1. the aqueous cleavage of the Cd-Se bond of Cd(OH)(H2O)2-SeH (a cluster model of CdSe) by HCl, 3 further explicit waters, etchant at 1 mol/L, its parts already together, a path on which the metal first binds the new group: LC-ωPBE-D3(BJ)/SMD//B3LYP-D4 (remark: this method missed its lab check; the change with temperature is unreliable; the metal has fewer neighbors than in many solids, so may react far more easily than its film; the metal may hold too few waters; ωB97M-V's barriers on metals are below measured ones) log10 of the Eyring rate per bond in s⁻¹ (80 °C, 1 mol/L of preassociated etchant) 5.7
2. HF-induced splitting of the Si–N bond in a water-solvated silicon nitride cluster (Si(OH)3-NH2), +1 explicit H2O, [etchant] = 1 M, associative route: ωB97M-V/C-PCM//B3LYP-D4 (remark: this method missed its lab check; the change with temperature is unreliable; another of the molecules may react from a side branch more easily; ωB97M-V's Si-N barriers are far below those from measured etch rates) log10 of the Eyring rate per bond in s⁻¹ (80 °C, 1 mol/L of etchant) 6.5
3. acid hydrolysis of the Si–O bond in the SiO2 cluster model Si(OH)2F-OSi(OH)3 by aqueous H3O⁺, associative pathway, 2 additional explicit waters, etchant concentration 1 mol/L: ωB97M-V/C-PCM//B3LYP-D4 (remark: this method missed its lab check; the change with temperature is unreliable; probably too high, as the hydronium must stay beside the bond) log10 of the Eyring rate per bond in s⁻¹ (80 °C, 1 mol/L of etchant) -1.9, log10 of the Eyring rate per bond in s⁻¹ (160 °C, 1 mol/L of etchant) -1.1
4. H3PO4-mediated aqueous cleavage of the Hf-O bond, doped/mixed HfO2 cluster model Hf(OH)3-OY(OH)2(H2O), extra explicit waters: 3, etchant: 1 M, path: new group binds to the metal first: PBE0-D3(BJ)/SMD//B3LYP-D4 (remark: this method missed its lab check; the change with temperature is unreliable; the metal has fewer neighbors than in many solids, so may react far more easily than its film; the metal may hold too few waters; ωB97M-V's barriers on metals are below measured ones; forms with a further bridge, which can be much lower, were left out) log10 of the Eyring rate per bond in s⁻¹ (80 °C, 1 mol/L of etchant) 5.1, log10 of the Eyring rate per bond in s⁻¹ (160 °C, 1 mol/L of etchant) 6.5
5. Ge-H bond cleavage in Ge(GeH3)(SiH3)2-H (SiGe cluster model) by aqueous HF, 1 M etchant, +3 explicit H2O, direct reaction, no adduct formed: PBE0-D3(BJ)/SMD//B3LYP-D4 (remark: this method missed its lab check; the change with temperature is unreliable; ωB97M-V's barriers for Ge and SiGe are far above those from measured etch rates) log10 of the Eyring rate per bond in s⁻¹ (80 °C, 1 mol/L of etchant) -10.0
6. aqueous oxidation of the Si-Sb bond of SiH2(OH)-SbH2 (a cluster model of antimony-doped silicon) by H2O2 with HCl, 1 mol dm⁻³ preassociated etchant, 3 further water molecules treated explicitly, oxidation in more than one elementary step: ωB97M-V/C-PCM//B3LYP-D4 (remark: this method missed its lab check; the change with temperature is unreliable; probably too high, as this functional overestimates saddles with a long O-O bond) log10 of the Eyring rate per bond in s⁻¹ (80 °C, 1 mol/L of preassociated etchant) -2.7
7. OH⁻-induced splitting of Ge(OH)3-OGe(OH)3 (GeO2 model cluster) at its Ge–O bond under aqueous conditions, associative pathway, 2 additional explicit waters, etchant concentration 1 mol/L: r2SCAN-D4/SMD//B3LYP-D4 (remark: this method missed its lab check; the change with temperature is unreliable) log10 of the Eyring rate per bond in s⁻¹ (80 °C, 1 mol/L of etchant) 8.3
8. the aqueous oxidation of the Si-Ge bond of Si(GeH3)(OH)2-GeH3 (a cluster model of SiGe) by HO2⁻, 4 further explicit waters, etchant at 1 mol/L, multistep oxidation: PBE0-D3(BJ)/SMD//B3LYP-D4 (remark: this method missed its lab check; the change with temperature is unreliable; ωB97M-V's barriers for Ge and SiGe are far above those from measured etch rates) log10 of the Eyring rate per bond in s⁻¹ (80 °C, 1 mol/L of etchant) 6.0
9. the aqueous cleavage of the Si-O bond of Si(CH3)2(OH)-OSiH3 (a cluster model of a low-k organosilicate) by HO2⁻ (keeping its O-O bond), 3 further explicit waters, etchant at 1 mol/L, associative path: PBE0-D3(BJ)/SMD//B3LYP-D4 (remark: this method missed its lab check; the change with temperature is unreliable) log10 of the Eyring rate per bond in s⁻¹ (80 °C, 1 mol/L of etchant) 2.4
10. F⁻ attack on a Si(OH)2F-OSiH3 cluster representing SiO2 with Si–O bond rupture in aqueous medium, associative pathway, 4 additional explicit waters, etchant concentration 1 mol/L: PBE0-D3(BJ)/SMD//B3LYP-D4 (remark: this method missed its lab check; the change with temperature is unreliable) log10 of the Eyring rate per bond in s⁻¹ (80 °C, 1 mol/L of etchant) 2.7
11. the aqueous cleavage of the Si-C bond of Si(OH)3-CF3 (a cluster model of a low-k film, as made or after a plasma) by water, 3 further explicit waters, in pure water, associative path: LC-ωPBE-D3(BJ)/SMD//B3LYP-D4 (remark: this method missed its lab check; the change with temperature is unreliable) log10 of the Eyring rate per bond in s⁻¹ (80 °C, in pure water) -4.2, log10 of the Eyring rate per bond in s⁻¹ (160 °C, in pure water) -2.8
12. F⁻ attack on Ge(OH)3-OH with Ge–O bond breaking in aqueous medium, associative pathway, 3 additional explicit waters, etchant concentration 1 mol/L: ωB97M-V/SMD//B3LYP-D4 (remark: this method missed its lab check; the change with temperature is unreliable) log10 of the Eyring rate per bond in s⁻¹ (80 °C, 1 mol/L of etchant) 0.6
13. HF2⁻-induced splitting of Sn(OH)F2-OSn(OH)3 (SnO2 model cluster) at its Sn–O bond under aqueous conditions, extra explicit waters: 3, etchant: 1 M, path: new group binds to the metal first: r2SCAN-D4/SMD//B3LYP-D4 (remark: this method missed its lab check; the change with temperature is unreliable; the metal has fewer neighbors than in many solids, so may react far more easily than its film; the metal may hold too few waters; ωB97M-V's barriers on metals are below measured ones; forms with a further bridge, which can be much lower, were left out) log10 of the Eyring rate per bond in s⁻¹ (80 °C, 1 mol/L of etchant) 1.2
14. aqueous cleavage of the In-O bond of In(OH)2(H2O)-OSn(OH)3 (a cluster model of an oxide of In, Ga, Zn or Sn, such as IGZO or ITO) by H2O2 (keeping its O-O bond), extra explicit waters: 3, etchant: 1 M, path: new group binds to the metal first: LC-ωPBE-D3(BJ)/SMD//B3LYP-D4 (remark: this method missed its lab check; the change with temperature is unreliable; the metal has fewer neighbors than in many solids, so may react far more easily than its film; the metal may hold too few waters; ωB97M-V's barriers on metals are below measured ones; forms with a further bridge, which can be much lower, were left out) log10 of the Eyring rate per bond in s⁻¹ (80 °C, 1 mol/L of etchant) 5.1
15. HF2⁻-induced rupture of the Ge–Ge bond in the model germanium cluster GeH2(OH)-GeH3 in water with NH4⁺ present, 1 M pre-complexed etchant, +3 explicit H2O, direct reaction, no adduct formed: ωB97M-V/C-PCM//B3LYP-D4 (remark: this method missed its lab check; the change with temperature is unreliable; ωB97M-V's barriers for Ge and SiGe are far above those from measured etch rates) log10 of the Eyring rate per bond in s⁻¹ (80 °C, 1 mol/L of preassociated etchant) -8.5
16. acid hydrolysis of the Si–O bond in the SiO2 cluster model Si(OSiH3)F2-OSiH3 by aqueous H3O⁺, +1 explicit H2O, [etchant] = 1 M, associative route: DLPNO-CCSD(T)/CBS//B3LYP-D4 plus ωB97M-V/SMD solvation (remark: this method missed its lab check; the change with temperature is unreliable; with so few waters the barrier may be far off) log10 of the Eyring rate per bond in s⁻¹ (80 °C, 1 mol/L of etchant) -5.0, log10 of the Eyring rate per bond in s⁻¹ (160 °C, 1 mol/L of etchant) -3.3